Within r²SCAN, Li2Sr2Nb3O10 in I4/mmm, no. 139 is found to have a V/N of 12 Å³ per atom.